* VPd5Zn4 (P4/mmm): DFT-r2SCAN ΔHf -0.52 eV/atom
* tetragonal V₂CoIr₉ (P4/mmm, No. 123): DFT-r2SCAN D(EF) with spin-orbit interaction 0.67 per eV per atom, cohesive energy with SOC 6.29 eV/atom
* cubic Cr₂V₂OF₆ (Fd3̄m, No. 227): r2SCAN+U F 2p PDOS per atom integrated over occupied states 5.7, centroid of the occupied F 2p PDOS (E_VBM = 0) -7.02 eV
* orthorhombic KB₃N₂H₁₂ (Cmcm, No. 63): DFT-r2SCAN K 3p PDOS per atom integrated over occupied states 6.0, centroid of the occupied K 3p PDOS (E_VBM = 0) -11.76 eV, B 2p PDOS per atom integrated over occupied states 2.3, centroid of the occupied B 2p PDOS (E_VBM = 0) -1.53 eV, N 2p PDOS per atom integrated over occupied states 4.1, centroid of the occupied N 2p PDOS (E_VBM = 0) -4.93 eV